DFT results

With GGA-PBEsol, we obtain for CoAgAl2 (P4/mmm) (spins ferromagnetic) an energy of formation of -0.36 eV per atom.
With SevenNet-l3i5 (machine-learned potential), we obtain for tetragonal copper aluminum dioxide (P4/mmm) (remark: doubtful: it includes the strain energy of another functional's geometry) an energy of formation of -1.28 eV per atom.
In the lab, MoN (phase not stated) shows a formation enthalpy of -70 kJ/mol, or -0.363 eV/atom. Calculations on delta3-molybdenum mononitride with vdW-DF-cx (remark: doubtful: it includes the strain energy of another functional's geometry) yield an energy of formation of -0.65 eV per atom.
With LAK, we obtain for WMo3N2 (Imm2) an energy of formation of -0.22 eV per atom.